Computed values

| compound | case | functional | remark | energy relative to the polar form [meV per 8-atom cell] |
|---|---|---|---|---|
| an NbOI2-type monolayer of NbOCl2 | at +2% strain along the halogen-bridged axis with the other axis held, in a form with the cell's two metals shifted opposite ways, on the polar form's lattice | DFT-r2SCAN | not checked against measurements | 8.30 |